[HSE06] Li4CoCr3O8 in P2/m: calculated E_gap = 3.9 eV
[HSE06] RaMn(AsO₄)₂ in C2/m: calculated E_gap = 3.6 eV
[HSE06] Sr2CoNbO6 in Fm-3m: calculated E_gap = 3.8 eV
[r²SCAN+rVV10] K₂Mn₃Se₄ in Ibam: calculated E_gap = 2.1 eV